1. reaction HfCp(NH)Cl2* → HfCpCl2* + NH* on Hf/N-terminated HfN(100): harmonic transition-state theory on optB88-vdW//rev-vdW-DF2 (remark: the same calculation in rev-vdW-DF2 missed its lab check on barriers) log10 of the forward rate constant in s⁻¹ (200 °C) -3.7, log10 of the forward rate constant in s⁻¹ (300 °C) -0.8, log10 of the forward rate constant in s⁻¹ (400 °C) 1.2, log10 of the backward rate constant in s⁻¹ (300 °C, per site at unit coverages) 9.6
2. a-InGaZnO4 with 6.9 OH/nm², reaction O-SiCl3* + H2O → O-SiCl2(OH)* + HCl (co-reactant's ligand exchange; following O-H* + SiCl4 → O-SiCl3* + HCl; the grafted Si is bonded to one O of the surface), 1.16 nm² cell: transition-state theory on HSE06-D3(BJ)//r2SCAN+rVV10 (remark: r2SCAN+rVV10 missed its lab check on barriers; a lower path may exist; one patch of a glass that a learned potential made) log10 of the rate of crossing the barrier in s⁻¹ (from the gas at 1 Torr, per free site, 100 °C) -7.9, log10 of the rate of crossing the barrier in s⁻¹ (from the gas at 1 Torr, per free site, 200 °C) -6.1, log10 of the rate of crossing the barrier in s⁻¹ (from the gas at 1 Torr, per free site, 300 °C) -4.8, log10 of the rate of crossing the barrier in s⁻¹ (from the gas at 1 Torr, per free site, 400 °C) -4.0, log10 of the rate constant of crossing the barrier in s⁻¹ (from the adsorbed state, 100 °C) -6.3, log10 of the rate constant of crossing the barrier in s⁻¹ (from the adsorbed state, 200 °C) -2.4
3. aqueous Al-N scission with F⁻ as the etching species (Al(NH2)2(NH3)-NHAl(NH2)2(NH3) cluster for AlN), 3 further explicit waters, etchant at 1 mol/L, a path on which the metal first binds the new group: LC-ωPBE-D3(BJ)/SMD//B3LYP-D4 (remark: this method missed its lab check; the change with temperature is unreliable; the metal has fewer neighbors than in many solids, so may react far more easily than its film; the metal may hold too few waters; ωB97M-V's barriers on metals are below measured ones; forms with a further bridge, which can be much lower, were left out) log10 of the Eyring rate per bond in s⁻¹ (80 °C, 1 mol/L of etchant) 3.7
4. a free-standing (001) film of 6 cation layers cut from non-polar orthorhombic (Pbcn) ZrO2, indexed on a 5.0 × 5.6 × 5.2 Å cell, with 1 H2O taken up on each face per 28 Å² cell: one-shot HSE06 on r2SCAN+rVV10 orbitals and geometries (remark: not checked against measurements; the Pbcn crystal isn't quite a minimum; it may have no barrier to the lower form; only metastable) energy relative to the bulk monoclinic (P21/c) phase and free H2O at 0 K 309.5 meV per cation
5. one F atom on free-standing monolayer h-BN with a four-atom hole (one B and its three neighbours), where it lands: r2SCAN+rVV10 (remark: bonds of the sheet break open) distance from the sheet's mid-plane 1.34 Å, Bader charge of F -0.87 e, magnetic moment in the PAW sphere of F 0.04 μB, shortest distance from the guest F to the sheet's B 1.37 Å, largest displacement of an atom of the sheet 0.62 Å, net spin moment 1 μB
6. bare α-Al2O3(0001), band of the symmetric N-C stretch of CH3 bonded to N (mixed with the rock of CH3 bonded to N; the higher in wavenumber of 2 such; one mode per cell) at the reacting site after the step SiMe2(NMe2)2 → SiMe2(NMe2)* + NMe2*, 1.4 nm² cell: r2SCAN+rVV10 (remark: such values missed their lab check in r2SCAN+rVV10; other bonds also changed, which the equation doesn't show; the product may have lower forms) harmonic wavenumber 1001 cm-1, harmonic wavenumber with D in place of H 854 cm-1
7. Hf on Si's site near the interface of orthorhombic Hf0.5Zr0.5O2(100) on amorphous SiO2, 1.2 Å into the amorphous SiO2 from interface 2, at a site bonded to 4 O: DFT-r2SCAN (remark: one site in one model; its rebonding leaves an atom further out short of a bond; involves a charge at which the stack's own anions bond to each other; the same calculation in HSE06 missed its lab check) transition level above valence band of orthorhombic Hf0.5Zr0.5O2 (+2/0) 0.34 eV
8. amorphous In-Ga-Zn oxide (In:Ga:Zn = 1:2:1), O atom (bonded to 1 In and 2 Ga; 3.77 Å from the defect) at interstitial H (charge -1; as a hydroxyl; nearest metals Ga at 2.3 Å, Ga at 2.4 Å, In at 2.5 Å, Ga at 2.6 Å and In at 2.9 Å): LAK on r2SCAN geometries (remark: such values missed their lab check; a learned potential made the glass; metals trap two of the electrons, and in HSE06 such forms are almost never as stable as charge +1; includes a lasting rearrangement of the glass) quadrupole coupling C_Q of ¹⁷O 4.79 MHz